Computed values

Calculations on the symmetric tilt boundary on the (22-41) plane of hcp osmium, rotation axis [1-100] with PBEsol + Landauer transport (remark: the same calculation in r2SCAN missed its lab check) yield a RA product of 0.718 fΩ m², a ⟨R⟩, average electron reflection probability of 46.6 % and a Landauer conductance per unit area of 0.6494 ×10¹⁵ S/m².

Calculations on the Σ13 (510)[001] symmetric tilt grain boundary in fcc Ir with r²SCAN + Landauer transport (remark: this method missed its lab check; may not be converged) yield a RA product of 0.552 fΩ m², a ⟨R⟩, average electron reflection probability of 52.9 % and a Landauer conductance per unit area of 0.9571 ×10¹⁵ S/m².

With LAK + Landauer transport, we obtain for the CsCl-type RhAl(110) / 8 O atoms per nm² / CsCl-type RhAl(110) junction (listed from the bottom up, close-packed rows parallel) (remark: the same calculation in r2SCAN missed its lab check on sharp joins of pure metals; an idealized interface; a lower structure may exist) a RA product of 4.83 fΩ m², a ⟨R⟩, average electron reflection probability of 66.1 % and a Landauer conductance per unit area of 0.1367 ×10¹⁵ S/m².

With PBEsol + Landauer transport, we obtain for the antiphase boundary on (1 0 0) with displacement vector 1/3[0 0 1] in C11b WSi2 (remark: the same calculation in r2SCAN missed its lab check on pure metals' clean boundaries; sensitive to the cell, as the crystal has few channels) a RA product of 7.44 fΩ m², a ⟨R⟩, average electron reflection probability of 50.2 % and a Landauer conductance per unit area of 0.06745 ×10¹⁵ S/m².

Calculations on the Pd3Si-terminated Fe2P-type Pd2Si(0001) / 4 atomic planes of hcp Ru(0001) / Pd3Si-terminated Fe2P-type Pd2Si(0001) junction (bottom-up layer order, 3:19:3 surface meshes in the common cell, largest strain 3.3%, in-plane misorientation of close-packed rows 3° between layers 1 and 2 and 3° between layers 2 and 3, crystal axes of the two leads aligned) with PBEsol + Landauer transport (remark: the same calculation in r2SCAN missed its lab check on sharp joins of pure metals; an idealized interface; may not be converged; a lower structure may exist) yield a RA product of 3.80 fΩ m², a ⟨R⟩, average electron reflection probability of 65.2 % and a Landauer conductance per unit area of 0.1716 ×10¹⁵ S/m².

Calculations on the Sc-rich (2 1 0) antiphase boundary with displacement vector 1/2[1 -1 1] in CsCl-type ScAl with LAK + Landauer transport (remark: the same calculation in r2SCAN missed its lab check on pure metals' clean boundaries; without spin, though a magnetic state lies lower) yield a RA product of 2.95 fΩ m², a ⟨R⟩, average electron reflection probability of 52.5 % and a Landauer conductance per unit area of 0.1781 ×10¹⁵ S/m².

Calculations on the Σ3 (11-1)/(-1-15)[1-10] asymmetric tilt grain boundary in rock-salt ZrN with LAK + Landauer transport (remark: the same calculation in r2SCAN missed its lab check on pure metals' clean boundaries; a lower structure may exist) yield a RA product of 1.92 fΩ m², a ⟨R⟩ for electrons impinging from the (11-1) grain of 69.5 %, a ⟨R⟩ for electrons impinging from the (-1-15) grain of 67.2 % and a Landauer conductance per unit area of 0.3552 ×10¹⁵ S/m².

With LAK + Landauer transport, we obtain for the asymmetric 52.2° grain boundary (5 -11 3)/(-5 -9 7) (Σ31) in bcc W (remark: the same calculation in r2SCAN missed its lab check) a RA product of 1.74 fΩ m², a ⟨R⟩ for electrons impinging from the (5 -11 3) grain of 56.6 %, a ⟨R⟩ for electrons impinging from the (-5 -9 7) grain of 55.9 % and a Landauer conductance per unit area of 0.3239 ×10¹⁵ S/m².

Calculations on the bcc Mo(001) / 6.7 Cl atoms per nm² / bcc Mo(001) junction (listed from the bottom up, close-packed rows parallel) with r²SCAN + Landauer transport (remark: this method missed its lab check on sharp joins of pure metals; an idealized interface; a lower electronic state may exist; it has moments that may be an artifact) yield a RA product of 1.28 fΩ m², a ⟨R⟩, average electron reflection probability of 61.3 % and a Landauer conductance per unit area of 0.4804 ×10¹⁵ S/m².

With PBEsol with spin–orbit coupling + Landauer transport, we obtain for the bcc Mo(110) / 7.1 O atoms per nm² / bcc W(110) junction (listed from the bottom up, strained by up to 0.3%, close-packed rows parallel) (remark: the same calculation in r2SCAN missed its lab check on sharp joins of pure metals; an idealized interface) a RA product of 1.21 fΩ m², an average probability that an electron coming from the lower Mo is reflected of 62.9 %, a mean reflection coefficient for electrons arriving from the top W layer of 42.3 % and a Landauer conductance per unit area of 0.4343 ×10¹⁵ S/m².

With r²SCAN + Landauer transport, we obtain for the Σ67 (972)[-111] symmetric tilt grain boundary in fcc Al (remark: this method missed its lab check) a RA product of 0.375 fΩ m², a ⟨R⟩, average electron reflection probability of 34.1 % and a Landauer conductance per unit area of 0.9090 ×10¹⁵ S/m².

With PBEsol + Landauer transport, we obtain for the Σ3 (111) twin boundary in B20 CoSi (remark: the same calculation in r2SCAN missed its lab check on pure metals' clean boundaries; sensitive to the cell, as the crystal has few channels; may not be converged; its magnetic state is unsure) a RA product of 25.2 fΩ m², a ⟨R⟩, average electron reflection probability of 66.1 % and a Landauer conductance per unit area of 0.02621 ×10¹⁵ S/m².